tetragonal HZO [I4_1/a], neutral antisite Zr on the Hf sublattice (Zr_Hf), 24-atom supercell by DFT-PBEsol -> mean outward shift of the defect site's first shell of neighbours 0.016 Å, largest shift of a host atom 0.017 Å